Computed values

Q: What does r2SCAN+rVV10 give for thiophene adsorbed on amorphous Al2O3 with 7.2 OH per nm² (coverage 0.90 per nm², intact) (remark: not checked against measurements; one small patch, and a learned potential made the glass; the surface is metastable, as it has a lower form; a bond of the surface opens)?
A: The ΔE_ads (negative means binding) is -0.73 eV.

Q: What does optB88-vdW//rev-vdW-DF2 give for surface-bound I atom on Al-terminated Al₃Ta(110) (remark: the same calculation in rev-vdW-DF2 missed its lab check)?
A: The binding energy to the surface (negative if bound) is -2.91 eV and the formation energy relative to HI(g) and H₂(g) is -1.83 eV.

Task: estimate the r2SCAN+rVV10 result for SOCl₂ on H-covered Ru(0001) (θ_H = 1 ML, fcc hollows) (coverage 0.99 per nm², intact) (remark: not checked against measurements).
Answer: ΔE_ads (negative means binding) -0.40 eV

Task: estimate the rev-vdW-DF2 result for adsorbed atomic hydrogen on the pristine β-Mo₂N(001) surface (coverage 0.69 per nm²) (remark: the same calculation in r2SCAN+rVV10 missed its lab check; the surface is metastable, as it has a lower form).
Answer: ΔE_ads (negative means binding) -2.90 eV and adsorption energy relative to ½ H₂ -0.47 eV

Task: estimate the rev-vdW-DF2//r2SCAN+rVV10 result for COS adsorbed on β-Si3N4(0001) with 6.0 NH2 and 6.0 NH per nm² (coverage 0.67 per nm², intact) (remark: not checked against measurements).
Answer: ΔE_ads (negative means binding) -0.21 eV

Q: What does r2SCAN+rVV10 give for Zr(NMe2)4 adsorbed on Ge(100)-(2×1), with one H on each dimer atom (coverage 0.78 per nm², intact) (remark: not checked against measurements)?
A: The ΔE_ads (negative means binding) is -0.71 eV.

Task: estimate the RPA+rSE@PBEsol//r2SCAN+rVV10 result for HfCl₄ adsorbed on the hydroxylated (-111) surface of monoclinic HfO₂ carrying 2.3 terminal OH, 2.3 bridging OH and 2.3 H₂O per nm² (coverage 0.76 per nm², intact) (remark: not checked against measurements; a bond of the surface opens).
Answer: ΔE_ads (negative means binding) -2.86 eV

Task: estimate the RPBE//rev-vdW-DF2 result for C₂H₄ on Al-terminated RuAl(100) with 9.3 preadsorbed Al atoms per nm² (1.07 nm² cell) (remark: the same calculation in rev-vdW-DF2 missed its lab check on clean surfaces).
Answer: binding energy to the surface (negative if bound) -0.35 eV and ΔΔE_ads vs. clean surface (positive = weaker binding) 0.15 eV

Q: What does RPBE-D3//r2SCAN+rVV10 give for Sn(NMe2)4 adsorbed on fluorinated wurtzite ZnO(10-10), with 11.9 F per nm² (coverage 0.75 per nm², intact) (remark: not checked against measurements; the surface is metastable, as it has a lower form; a bond of the surface opens)?
A: The ΔE_ads (negative means binding) is -2.26 eV.

Q: What does optB88-vdW//rev-vdW-DF2 give for CHCCHCO adsorbed on Rh(111) (remark: the same calculation in rev-vdW-DF2 missed its lab check)?
A: The binding energy to the surface (negative if bound) is -3.90 eV and the formation energy relative to CH₄(g), H₂O(g) and H₂(g) is 4.53 eV.

Task: estimate the optB88-vdW//rev-vdW-DF2 result for the cyclo-C(CHCH₃)CHCHCHCH adsorption structure on Ni(111) (remark: the same calculation in rev-vdW-DF2 missed its lab check).
Answer: binding energy to the surface (negative if bound) -2.71 eV and formation energy relative to CH₄(g) and H₂(g) 5.51 eV

Q: What does r2SCAN+rVV10 give for atomic H on Br/Si(100)-(2×1) with a single Br bonded to every dimer atom (coverage 0.85 per nm²) (remark: not checked against measurements; a bond of the surface opens)?
A: The ΔE_ads (negative means binding) is -1.24 eV and the adsorption energy relative to ½ H₂ is 1.09 eV.

Q: What does RPBE-D3//r2SCAN+rVV10 give for BuNH2 adsorbed on hydroxylated anatase TiO2(001), with 4.7 terminal OH per nm² (coverage 0.78 per nm², intact) (remark: not checked against measurements; the real surface's reconstruction is left out; at best metastable, as a reacted form is lower in r2SCAN+rVV10)?
A: The ΔE_ads (negative means binding) is -1.14 eV.

Q: What does rev-vdW-DF2 give for SiCl4 adsorbed on Mo/Si-terminated tetragonal MoSi2(110) (remark: this method missed its lab check)?
A: The binding energy to the surface (negative if bound) is -1.82 eV and the formation energy relative to HCl(g), SiH₄(g) and H₂(g) is -4.98 eV.

Task: estimate the vdW-DF2 result for 3-hexyne adsorbed on bare RuO2(110) (coverage 0.85 per nm², intact) (remark: the same calculation in r2SCAN+rVV10 missed its lab check).
Answer: ΔE_ads (negative means binding) -2.11 eV

Q: What does RPA+rSE@PBEsol//r2SCAN+rVV10 give for AlCl3 adsorbed on AlN(0001), with NH2 on three in four of the top Al atoms and NH3 on the rest (coverage 1.00 per nm², intact) (remark: not checked against measurements; the slab has an unscreened polarization field; counts from the monomer, though the vapour can be largely dimers)?
A: The ΔE_ads (negative means binding) is -2.37 eV.

Task: estimate the r2SCAN+rVV10 result for CF₂ adsorption on diamond(100)-(2 × 1) with both dimer atoms each bearing one H (coverage 0.99 per nm², intact) (remark: not checked against measurements).
Answer: ΔE_ads (negative means binding) -0.19 eV

Task: estimate the RPBE//rev-vdW-DF2 result for Pt(MeCp)(CH3)3 adsorbed on Pt(111) (remark: the same calculation in rev-vdW-DF2 missed its lab check).
Answer: binding energy to the surface (negative if bound) 0.25 eV and ΔEf (vs. Pt(s), CH₄(g), H₂(g)) 10.99 eV

Q: What does r2SCAN+rVV10 give for SiH(NMe2)3 adsorbed on amorphous SiO2 with 4.1 Si-CH3 per nm² (coverage 0.69 per nm², intact) (remark: not checked against measurements; one small patch, and a learned potential made the glass)?
A: The ΔE_ads (negative means binding) is -0.66 eV.

Q: What does rev-vdW-DF2//r2SCAN+rVV10 give for SiH(NMe2)3 adsorbed on bare Cu2O(111) (coverage 0.81 per nm², intact) (remark: not checked against measurements; at best metastable, as a reacted form is lower in r2SCAN+rVV10)?
A: The ΔE_ads (negative means binding) is -1.40 eV.

Q: What does optB88-vdW//rev-vdW-DF2 give for SiCl₂F₂* on Si-terminated CoSi₂(111) (remark: the same calculation in rev-vdW-DF2 missed its lab check)?
A: The binding energy to the surface (negative if bound) is -0.42 eV and the formation energy relative to HF(g), SiH₄(g), HCl(g) and H₂(g) is -4.70 eV.

Task: estimate the rev-vdW-DF2 result for SiH₃(NiPr₂) on an otherwise clean Co(0001) surface (coverage 1.19 per nm², intact) (remark: the same calculation in r2SCAN+rVV10 missed its lab check; at best metastable, as a reacted form is lower in r2SCAN+rVV10).
Answer: ΔE_ads (negative means binding) -0.74 eV

Task: estimate the vdW-DF2 result for SiH₂Cl₂ adsorbed on Ir(111)-(2×2)-O with 0.25 ML O in fcc hollows (coverage 0.98 per nm², intact) (remark: not checked against measurements; at best metastable, as a reacted form is lower in r2SCAN+rVV10).
Answer: ΔE_ads (negative means binding) -0.47 eV

Task: estimate the ωB97M-V//r2SCAN+rVV10 result for ZnEt2 adsorbed on a free monolayer of WSe2 (coverage 0.66 per nm², intact) (remark: not checked against measurements).
Answer: ΔE_ads (negative means binding) -0.60 eV